| Formula | Space group | Functional | Remark | Formation energy per atom [eV atom⁻¹] |
|---|---|---|---|---|
| NaAgSe | F-43m | r2SCAN meta-GGA | - | -0.70 |
| tetragonal LaTi2Zn4 | I4/mmm | HSE06 hybrid DFT | doubtful: it includes the strain energy of another functional's geometry | -0.25 |
| monoclinic InAlGa2N3As | Pm | r2SCAN-L | - | -0.44 |
| monoclinic Sn3Si4Ge2C3 | Cm | r2SCAN meta-GGA | - | 0.41 |
| tetragonal Ba4SbTe2Br | I4/mmm | r2SCAN meta-GGA | - | -1.99 |
| tetragonal YZrInGa | P4mm | OFR2 | - | -0.50 |
| HfTiMnNi | P4mm | r2SCAN+rVV10 | - | -0.28 |
| CdTiBr6 | R-3 | BEEF-vdW | - | -1.16 |
| cubic Co2LiSn | Fm-3m | DFT-LDA | - | -0.12 |
| rhombohedral Na2MnSnBr6 | R3 | PET-OMat-S (machine-learned potential) | - | -1.22 |
| trigonal Y2S2Te | P-3m1 | r2SCAN meta-GGA | - | -2.18 |
| tetragonal Ti4SnGeAs2Te4 | I-42m | rVV10 | - | -0.43 |